Calculated properties

Compound & Case & Functional & Remark & Hole mass (harmonic mean over directions) [m_e] \\
\hline
delafossite InCuO$_{2}$ & (10$\bar{1}$0) biaxial strain, ε = +1% & DFT (LDA) & doubtful & 1.299 \\